Computed values

binary-encounter-Bethe (BEB) theory on Hartree-Fock orbitals with an ωB97M-V threshold predicts that gaseous Mn(iPr-amd) (name: (N,N'-diisopropylacetamidinato)manganese) (remark: not checked against measurements; Hartree-Fock's electronic state may differ from DFT's) has a Maxwellian EII rate coefficient at kT_e = 2 eV of 2e-15 m³/s, a Maxwellian EII rate coefficient at kT_e = 3 eV of 9.1e-15 m³/s, a Maxwellian EII rate coefficient at kT_e = 5 eV of 4.3e-14 m³/s and a Maxwellian EII rate coefficient at kT_e = 10 eV of 1.9e-13 m³/s.
binary-encounter-Bethe (BEB) theory on Hartree-Fock orbitals with an ωB97M-V threshold gives gaseous Si(iBu)Cl2 (name: dichloro(isobutyl)silicon) (remark: not checked against measurements) a Maxwellian EII rate coefficient at kT_e = 2 eV of 4.5e-16 m³/s, a Maxwellian EII rate coefficient at kT_e = 3 eV of 3.5e-15 m³/s, a Maxwellian EII rate coefficient at kT_e = 5 eV of 2.4e-14 m³/s and a Maxwellian EII rate coefficient at kT_e = 10 eV of 1.3e-13 m³/s.
binary-encounter-Bethe (BEB) theory on Hartree-Fock orbitals with an ωB97M-V threshold predicts that gaseous GeF3(OH) (name: trifluoro(hydroxy)germane) (remark: not checked against measurements) has a Maxwellian EII rate coefficient at kT_e = 2 eV of 1.2e-17 m³/s, a Maxwellian EII rate coefficient at kT_e = 3 eV of 2.2e-16 m³/s, a Maxwellian EII rate coefficient at kT_e = 5 eV of 2.8e-15 m³/s and a Maxwellian EII rate coefficient at kT_e = 10 eV of 2.5e-14 m³/s.
binary-encounter-Bethe (BEB) theory on Hartree-Fock orbitals with an ωB97M-V threshold predicts that gaseous GeHEt (name: ethylhydridogermanium) (remark: not checked against measurements) has a Maxwellian EII rate coefficient at kT_e = 2 eV of 5.4e-16 m³/s, a Maxwellian EII rate coefficient at kT_e = 3 eV of 3.4e-15 m³/s, a Maxwellian EII rate coefficient at kT_e = 5 eV of 1.8e-14 m³/s and a Maxwellian EII rate coefficient at kT_e = 10 eV of 8.1e-14 m³/s.
binary-encounter-Bethe (BEB) theory on Hartree-Fock orbitals with an ωB97M-V threshold predicts that gaseous ZnEt(NCO) (name: ethyl(isocyanato)zinc) (remark: not checked against measurements) has a Maxwellian EII rate coefficient at kT_e = 2 eV of 1.8e-16 m³/s, a Maxwellian EII rate coefficient at kT_e = 3 eV of 1.7e-15 m³/s, a Maxwellian EII rate coefficient at kT_e = 5 eV of 1.3e-14 m³/s and a Maxwellian EII rate coefficient at kT_e = 10 eV of 7.2e-14 m³/s.
binary-encounter-Bethe (BEB) theory on Hartree-Fock orbitals with an ωB97M-V threshold gives gaseous ZrF (name: zirconium monofluoride) (remark: not checked against measurements; Hartree-Fock's electronic state may differ from DFT's; a ground state's spin is unsure) a Maxwellian EII rate coefficient at kT_e = 2 eV of 1.6e-15 m³/s, a Maxwellian EII rate coefficient at kT_e = 3 eV of 6.9e-15 m³/s, a Maxwellian EII rate coefficient at kT_e = 5 eV of 2.4e-14 m³/s and a Maxwellian EII rate coefficient at kT_e = 10 eV of 7.5e-14 m³/s.
binary-encounter-Bethe (BEB) theory on Hartree-Fock orbitals with an ωB97M-V threshold gives gaseous PI3 (name: phosphorus triiodide) (remark: not checked against measurements) a Maxwellian EII rate coefficient at kT_e = 2 eV of 1e-15 m³/s, a Maxwellian EII rate coefficient at kT_e = 3 eV of 7.1e-15 m³/s, a Maxwellian EII rate coefficient at kT_e = 5 eV of 3.9e-14 m³/s and a Maxwellian EII rate coefficient at kT_e = 10 eV of 1.7e-13 m³/s.
binary-encounter-Bethe (BEB) theory on Hartree-Fock orbitals with an ωB97M-V threshold predicts that gaseous Al(vinyl)Cl (name: chloro(vinyl)aluminium) (remark: not checked against measurements) has a Maxwellian EII rate coefficient at kT_e = 2 eV of 5.9e-16 m³/s, a Maxwellian EII rate coefficient at kT_e = 3 eV of 3.6e-15 m³/s, a Maxwellian EII rate coefficient at kT_e = 5 eV of 2e-14 m³/s and a Maxwellian EII rate coefficient at kT_e = 10 eV of 9e-14 m³/s.
binary-encounter-Bethe (BEB) theory on Hartree-Fock orbitals with an ωB97M-V threshold gives gaseous GeH2(NMe2)2 (name: bis(dimethylamino)germane) (remark: not checked against measurements) a Maxwellian EII rate coefficient at kT_e = 2 eV of 6e-16 m³/s, a Maxwellian EII rate coefficient at kT_e = 3 eV of 4.1e-15 m³/s, a Maxwellian EII rate coefficient at kT_e = 5 eV of 2.5e-14 m³/s and a Maxwellian EII rate coefficient at kT_e = 10 eV of 1.3e-13 m³/s.
binary-encounter-Bethe (BEB) theory on Hartree-Fock orbitals with an ωB97M-V threshold predicts that gaseous AlCl2(NEtMe) (name: dichloro(ethylmethylamido)aluminium) (remark: not checked against measurements) has a Maxwellian EII rate coefficient at kT_e = 2 eV of 3.8e-16 m³/s, a Maxwellian EII rate coefficient at kT_e = 3 eV of 3.2e-15 m³/s, a Maxwellian EII rate coefficient at kT_e = 5 eV of 2.2e-14 m³/s and a Maxwellian EII rate coefficient at kT_e = 10 eV of 1.2e-13 m³/s.
binary-encounter-Bethe (BEB) theory on Hartree-Fock orbitals with an ωB97M-V threshold gives gaseous Ni(EtCp)(OH) (name: (ethylcyclopentadienyl)(hydroxo)nickel) (remark: not checked against measurements; its ionization threshold is unsure; Hartree-Fock's electronic state may differ from DFT's) a Maxwellian EII rate coefficient at kT_e = 2 eV of 5.8e-16 m³/s, a Maxwellian EII rate coefficient at kT_e = 3 eV of 4e-15 m³/s, a Maxwellian EII rate coefficient at kT_e = 5 eV of 2.4e-14 m³/s and a Maxwellian EII rate coefficient at kT_e = 10 eV of 1.2e-13 m³/s.
binary-encounter-Bethe (BEB) theory on Hartree-Fock orbitals with an ωB97M-V threshold predicts that gaseous Hdmae (name: 2-dimethylaminoethanol) (remark: not checked against measurements) has a Maxwellian EII rate coefficient at kT_e = 2 eV of 2.9e-16 m³/s, a Maxwellian EII rate coefficient at kT_e = 3 eV of 2.2e-15 m³/s, a Maxwellian EII rate coefficient at kT_e = 5 eV of 1.5e-14 m³/s and a Maxwellian EII rate coefficient at kT_e = 10 eV of 8.6e-14 m³/s.
binary-encounter-Bethe (BEB) theory on Hartree-Fock orbitals with an ωB97M-V threshold gives gaseous TaCpCl4 (name: tetrachloro(cyclopentadienyl)tantalum) (remark: not checked against measurements; Hartree-Fock's electronic state may differ from DFT's) a Maxwellian EII rate coefficient at kT_e = 2 eV of 5.3e-16 m³/s, a Maxwellian EII rate coefficient at kT_e = 3 eV of 4.7e-15 m³/s, a Maxwellian EII rate coefficient at kT_e = 5 eV of 3.3e-14 m³/s and a Maxwellian EII rate coefficient at kT_e = 10 eV of 1.8e-13 m³/s.
binary-encounter-Bethe (BEB) theory on Hartree-Fock orbitals with an ωB97M-V threshold gives gaseous Ga(NH2) (name: amidogallium) (remark: not checked against measurements) a Maxwellian EII rate coefficient at kT_e = 2 eV of 3.2e-16 m³/s, a Maxwellian EII rate coefficient at kT_e = 3 eV of 2.1e-15 m³/s, a Maxwellian EII rate coefficient at kT_e = 5 eV of 1.1e-14 m³/s and a Maxwellian EII rate coefficient at kT_e = 10 eV of 4.8e-14 m³/s.
binary-encounter-Bethe (BEB) theory on Hartree-Fock orbitals with an ωB97M-V threshold predicts that gaseous TaHCl3 (name: trichlorohydridotantalum) (remark: not checked against measurements; Hartree-Fock's electronic state may differ from DFT's) has a Maxwellian EII rate coefficient at kT_e = 2 eV of 3.3e-16 m³/s, a Maxwellian EII rate coefficient at kT_e = 3 eV of 2.5e-15 m³/s, a Maxwellian EII rate coefficient at kT_e = 5 eV of 1.7e-14 m³/s and a Maxwellian EII rate coefficient at kT_e = 10 eV of 9.3e-14 m³/s.
binary-encounter-Bethe (BEB) theory on Hartree-Fock orbitals with an ωB97M-V threshold predicts that gaseous AlCl2(OSiH3) (name: dichloro(siloxo)aluminium) (remark: not checked against measurements) has a Maxwellian EII rate coefficient at kT_e = 2 eV of 1.6e-16 m³/s, a Maxwellian EII rate coefficient at kT_e = 3 eV of 1.8e-15 m³/s, a Maxwellian EII rate coefficient at kT_e = 5 eV of 1.5e-14 m³/s and a Maxwellian EII rate coefficient at kT_e = 10 eV of 8.8e-14 m³/s.
binary-encounter-Bethe (BEB) theory on Hartree-Fock orbitals with an ωB97M-V threshold predicts that gaseous Ge(CH2tBu)Cl3 (name: trichloro(neopentyl)germane) (remark: not checked against measurements) has a Maxwellian EII rate coefficient at kT_e = 2 eV of 2.8e-16 m³/s, a Maxwellian EII rate coefficient at kT_e = 3 eV of 3.1e-15 m³/s, a Maxwellian EII rate coefficient at kT_e = 5 eV of 2.5e-14 m³/s and a Maxwellian EII rate coefficient at kT_e = 10 eV of 1.5e-13 m³/s.
binary-encounter-Bethe (BEB) theory on Hartree-Fock orbitals with an ωB97M-V threshold predicts that gaseous CH2ClI (name: chloroiodomethane) (remark: not checked against measurements) has a Maxwellian EII rate coefficient at kT_e = 2 eV of 5e-16 m³/s, a Maxwellian EII rate coefficient at kT_e = 3 eV of 3.6e-15 m³/s, a Maxwellian EII rate coefficient at kT_e = 5 eV of 2e-14 m³/s and a Maxwellian EII rate coefficient at kT_e = 10 eV of 9.1e-14 m³/s.
binary-encounter-Bethe (BEB) theory on Hartree-Fock orbitals with an ωB97M-V threshold predicts that gaseous Ir(MeCp)2 (name: bis(methylcyclopentadienyl)iridium) (remark: not checked against measurements; Hartree-Fock's electronic state may differ from DFT's) has a Maxwellian EII rate coefficient at kT_e = 2 eV of 3.6e-15 m³/s, a Maxwellian EII rate coefficient at kT_e = 3 eV of 1.5e-14 m³/s, a Maxwellian EII rate coefficient at kT_e = 5 eV of 6.3e-14 m³/s and a Maxwellian EII rate coefficient at kT_e = 10 eV of 2.6e-13 m³/s.
binary-encounter-Bethe (BEB) theory on Hartree-Fock orbitals with an ωB97M-V threshold gives gaseous Ga(OH)2 (name: dihydroxogallium) (remark: not checked against measurements) a Maxwellian EII rate coefficient at kT_e = 2 eV of 1.5e-16 m³/s, a Maxwellian EII rate coefficient at kT_e = 3 eV of 1.1e-15 m³/s, a Maxwellian EII rate coefficient at kT_e = 5 eV of 7.2e-15 m³/s and a Maxwellian EII rate coefficient at kT_e = 10 eV of 3.9e-14 m³/s.
binary-encounter-Bethe (BEB) theory on Hartree-Fock orbitals with an ωB97M-V threshold gives gaseous AsH2(SH) (name: (sulfanyl)arsine) (remark: not checked against measurements) a Maxwellian EII rate coefficient at kT_e = 2 eV of 4.3e-16 m³/s, a Maxwellian EII rate coefficient at kT_e = 3 eV of 3.1e-15 m³/s, a Maxwellian EII rate coefficient at kT_e = 5 eV of 1.7e-14 m³/s and a Maxwellian EII rate coefficient at kT_e = 10 eV of 7.7e-14 m³/s.
binary-encounter-Bethe (BEB) theory on Hartree-Fock orbitals with an ωB97M-V threshold gives gaseous ZnEt2(thf) (name: diethyl(tetrahydrofuran)zinc) (remark: not checked against measurements) a Maxwellian EII rate coefficient at kT_e = 2 eV of 6.9e-16 m³/s, a Maxwellian EII rate coefficient at kT_e = 3 eV of 4.9e-15 m³/s, a Maxwellian EII rate coefficient at kT_e = 5 eV of 3.1e-14 m³/s and a Maxwellian EII rate coefficient at kT_e = 10 eV of 1.7e-13 m³/s.
binary-encounter-Bethe (BEB) theory on Hartree-Fock orbitals with an ωB97M-V threshold gives gaseous MoCp(CO)3 (name: tricarbonyl(cyclopentadienyl)molybdenum) (remark: not checked against measurements; its ionization threshold is unsure; Hartree-Fock's electronic state may differ from DFT's) a Maxwellian EII rate coefficient at kT_e = 2 eV of 9.1e-16 m³/s, a Maxwellian EII rate coefficient at kT_e = 3 eV of 5.7e-15 m³/s, a Maxwellian EII rate coefficient at kT_e = 5 eV of 3.1e-14 m³/s and a Maxwellian EII rate coefficient at kT_e = 10 eV of 1.5e-13 m³/s.
binary-encounter-Bethe (BEB) theory on Hartree-Fock orbitals with an ωB97M-V threshold predicts that gaseous AuMe(PMe3) (name: methyl(trimethylphosphine)gold) (remark: not checked against measurements; Hartree-Fock's electronic state may differ from DFT's) has a Maxwellian EII rate coefficient at kT_e = 2 eV of 7.3e-16 m³/s, a Maxwellian EII rate coefficient at kT_e = 3 eV of 5e-15 m³/s, a Maxwellian EII rate coefficient at kT_e = 5 eV of 3e-14 m³/s and a Maxwellian EII rate coefficient at kT_e = 10 eV of 1.5e-13 m³/s.